DFT results

the reaction Ni(cyclo[CCHCHCHCH])* → Ni* + cyclo[CCHCHCHCH]* on Al-terminated NiAl(100); rev-vdW-DF2 (remark: this method missed its lab check; the saddle has no imaginary mode on a rigid slab); forward activation barrier from the adsorbed reactant 0.47 eV
α-quartz SiO2 in P3221, As on Si's site next to Zr on Si's site, net spin 0 μB at charge +1 and 1 μB at charge 0; HSE06 + one-dimensional multiphonon theory (remark: one charge is never the lowest (negative U); one vibration describes it poorly; such values missed their lab check badly, and real capture can be far faster); hole-capture cross section of the 0 charge state at 300 K, direct multiphonon process 7e-19 cm²; hole-capture cross section of the 0 charge state at 150 K, direct multiphonon process 3.2e-19 cm²; hole-capture cross section of the 0 charge state at 450 K, direct multiphonon process 1.6e-18 cm²; hole capture coefficient Cp at 300 K by direct multiphonon capture, initial charge state 0 4e-12 cm³/s; thermal activation energy of σp near 300 K, hole capture by the defect in charge state 0 0.04 eV
AlN, complex of a Li atom occupying an Al lattice site and a Sc atom occupying an Al lattice site, charge 0, spin 1, about Cs symmetry, nucleus: Al with 4 N at 1.87 to 1.88 Å, 1.88 Å from the atom with the most spin, mean of 2 alike; HSE06 (remark: the isotropic part lacks core polarization); ²⁷Al principal hyperfine constant Aii (smallest in magnitude) -12.7 MHz; intermediate-magnitude principal component of A(²⁷Al) -14.0 MHz; ²⁷Al principal hyperfine constant Aii (largest in magnitude) -14.2 MHz
CuAl2 in I4/mcm, #140, Mg randomly substituted for Al, concentration 9% on the aluminum sublattice, 6.2 per 100 sites overall; LDA on PBEsol geometries; N(EF) 0.35 states/(eV atom)
polar orthorhombic (Pca21) ZrO2 with N on 1.56% of the anion sites and H on 1.56% of the anion sites, stress-free, Zr32O62NH cell, uniform polarization reversal with the polar and spacer layers swapping roles; r2SCAN (remark: the same calculation in r2SCAN+rVV10 missed its lab check; real films switch at far lower fields); intrinsic coercive field from max. dE/dP along the path, forward switching 10.0 MV/cm; backward-switching intrinsic Ec, from the steepest gradient of the energy–polarization path 7.9 MV/cm
amorphous HfO2 on an amorphous SiO2 substrate, O atom (bonded to 3 Hf at 2.06 to 2.11 Å; 3.9 Å from the defect's centre; 2.1 Å into the amorphous HfO2 from the interface) at interstitial H (charge +1; 5.8 Å into the amorphous HfO2 from the interface) in a stack; r2SCAN ΔSCF on HSE06 geometries (remark: atoms' shifts narrowly missed their lab check; one small model of the interface); XPS binding-energy shift of O 1s from the same atom's defect-free value 0.00 eV
reaction intermediate of RuHF4 + BH3 → RuH2F3 + BH2F (ligand exchange, gas phase), quartet, with both the old and the new bonds; PBE0-D3(BJ)//ωB97X-D3(BJ) (remark: not checked against measurements); enthalpy minus the summed enthalpies of the isolated reactants, all at 298 K -91.6 kJ mol⁻¹
aqueous Si-Cl bond breaking on post-halogen-etch Si (Si(SiH3)3-Cl cluster) with HF as the attacking species, etchant 1 mol dm⁻³, 1 additional explicit solvent water, associative mechanism; LC-ωPBE-D3(BJ)/SMD//B3LYP-D4 (remark: this method missed its lab check); Gibbs free energy barrier at 25 °C (largest rise from the reactants or any preceding minimum) 51.8 kJ mol⁻¹; per-bond log10 TST rate (rate in s⁻¹) for 1 M etchant at T = 25 °C 3.7
S adsorbed on clean Ag(111), coverage 6.9 nm⁻², reaction H2S(g) → S(surface) + H2(g), surface area of 0.86 nm² per cell; r2SCAN+rVV10 (remark: this method missed its lab check; a rebuilt layer, which a real surface needn't reach); ΔEr averaged over coverage from 0 to this value -0.52 eV
an extra Sn atom in amorphous Ta3N5, charge +2, Fermi level at mid-gap, mean over cells' lowest sites; r2SCAN+rVV10 on r2SCAN geometries (remark: not checked against measurements; a learned potential made the glass); insertion energy relative to bulk Sn -1.03 eV; solution energy with a gas-phase Sn atom as reference -4.42 eV
a-InGaZnO (In:Ga:Zn = 1:1:4), O atom (bonded to 1 In and 3 Zn; 2.87 Å from the defect) at interstitial H (charge -1; as a hydroxyl; nearest metals Zn at 2.5 Å, Zn at 2.7 Å, Zn at 2.8 Å, Zn at 2.8 Å and Ga at 3.0 Å); r2SCAN (remark: not checked against measurements; a learned potential made the glass; metals trap two of the electrons, and in HSE06 such forms are almost never as stable as charge +1; without the cell's charged background, about 0.2 eV higher per unit of positive charge; with the core hole its sign may differ); O 1s binding energy shift without final-state effects, relative to the O average in the defect-free film -0.09 eV; initial-state oxygen 1s core-electron binding energy minus that of the same atom without the defect 0.06 eV
a single Au adatom on Cu(100) under 3% of biaxial compression; r2SCAN+rVV10 (remark: not checked against measurements); minimum activation energy for surface diffusion by hopping 0.542 eV; activation energy for adatom exchange with a surface atom 1.099 eV